DFT results

Pb3Bi(PO4)3 (space group No. 9), (010) face | r²SCAN | surface energy per unit area 0.6 J m⁻²
SrGdBi (space group No. 139) | DFT-LDA | bulk modulus B 42 GPa